First-principles data

## CaNiSi3 (I4mm, tetragonal)
r²SCAN results
magnetic moment: 0.00 μB/atom